r2SCAN meta-GGA predicts that the (001) surface of Ba2AgO4 (I4/mmm) has a surface energy of 0.5 J/m2.

perturbation theory (r2SCAN) gives NaAlSn5 (P2_1) a high-frequency dielectric constant used as input to AMSET of 17.5.